{"compound": "bare Pt(111) with adsorbed CpCo(CO)2", "system": "coverage 0.94 per nm², intact", "method": "r2SCAN+rVV10", "remark": "the program warned about an electronic state", "shortest bond from adsorbate Co to surface Pt [Å]": 2.69, "shortest bond from adsorbate C to surface Pt [Å]": 1.98, "largest change in Co-C bond length on adsorption [Å]": 0.172, "largest change in C-C bond length on adsorption [Å]": -0.023, "largest change in C-O bond length on adsorption [Å]": 0.022}